Computed values

| crystal | space group | case | functional | result |
|---|---|---|---|---|
| monoclinic Li₂MgCdHfO₅ | No. 5 | - | HSE06 hybrid DFT | calculated least direct gap 4.70 eV; calculated band gap with spin-orbit coupling 4.70 eV |
| monoclinic HgZn₄Se₅ | No. 4 | (10-3) slab | r²SCAN+rVV10 | surface energy 0.45 J/m2 |